DFT results

formula & space group & theory & V/N [Å^3/atom] \\
\hline
NaLi3Te2 & P-4m2 & DFT-LDA & 23.8 \\